Computed values

## diamond cubic silicon in Fd-3m, Re interstitial (Re_i), in its lowest form at each charge
HSE06 results
elastic dipole P at charge +1, Fermi level at the valence band maximum, with P_ij = P δ_ij (positive for expansion of the host): 1.1 eV

## beta-nickel monoaluminide, Cd substitutional on Al (Cd_Al)
PBEsol results
remark: not checked against measurements
one third of the trace of the isotropic elastic dipole tensor, Tr(P)/3 (positive if the defect expands the lattice): 6.3 eV